B1 Pd2 [#12] | r²SCAN+rVV10 | theoretical bandgap energy 0.0 eV
Ag1 Mn2 Te4 Tl1 [#121] | HISS | lowest zone-center optical phonon frequency (negative if imaginary) 39.76 cm-1
Si2 Sn1 [#119], biaxial ε<sub>∥</sub> = +1%, (001) plane | hybrid DFT (HSE06) | theoretical bandgap energy 0.8 eV
Ge3Si [P-3m1] | DFT (PBEsol) (remark: doubtful: two programs disagree under PBEsol) | lattice thermal conductivity κ<sub>L</sub> along c at 300 K 27.13 W m-1 K-1
ordered MgS<sub>0.25</sub>Se<sub>0.25</sub>Te<sub>0.5</sub> [#160] | MACE-MPA-0 (machine-learned potential) | atomic volume 30 Å^3/atom
Ge1 S2 [#72], lattice parameters set to SiS<sub>2</sub> values | DFT (LDA) | lowest zone-center optical phonon frequency (negative if imaginary) 89.31 cm-1
Ag1 Al4 In2 Li5 Se12 [#82] | hybrid DFT (HSE06) | atomic volume 25 Å^3/atom
ordered Mg<sub>0.5</sub>Hg<sub>0.5</sub>Te [#156] | DFT (LDA) (remark: doubtful: it includes the strain energy of another functional's geometry) | formation energy per atom -0.5 eV per atom
La2PdZn [Amm2] | DFT (r2SCAN) | calculated density 7.002 g cm⁻³ | ⟨d<sub>NN</sub>⟩ 2.969 Å | unit-cell parameter a 4.629 Å | length of lattice vector b 4.019 Å | c 11.46 Å | mean bond length between the Zn site and its 9 nearest neighbours 3.093 Å
Nb1 O7 Sn2 Ta1 [#8], +3% axial strain in the [001] direction | DFT (PBEsol) | static dielectric constant κ 33
TiGeO4 [I-4m2], -3.6% biaxial strain in the (110) plane | DFT (r2SCAN) | E(ε) − E(0) 25.52 meV/atom | direction-averaged in-plane stress σ<sub>ip</sub> (positive for tension) -10.57 GPa
cubic perovskite BaSiO<sub>3</sub> | hybrid DFT (HSE06) | atomic volume 11 Å^3/atom